Simulation summary

Cd2SSe (P3m1), P3m1 order with 33% unlike pairs
functional: RPBE
formation energy: -0.65 eV/atom

Ba1 In2 O6 Sn1 (P4/mmm, No. 123)
functional: MACE-MPA-0 (machine-learned potential)
formation energy: -1.46 eV/atom